First-principles data

With r²SCAN on HSE06 geometries, we obtain for Mo on In's site in bixbyite In2O3 (Ia-3) (charge +2, spin 1/2, on the In site with 6 O at a mean 2.19 Å, about C2 symmetry, nucleus: In with 6 O at 2.10 to 2.44 Å, 3.44 Å from the atom with the most spin, mean of 2 alike) an e²Qq/h of ¹¹⁵In of -88.0 MHz and a Voronoi atomic spin population ρ of 0.002 electrons.